Simulation summary

1. orthorhombic Ti4Cu2Al3Pt (Amm2): r2SCAN (remark: doubtful: it includes the strain energy of another functional's geometry) mixing energy relative to Ti2CuAl2 and Ti2CuPt2 in the I4mm structure -46.14 meV per atom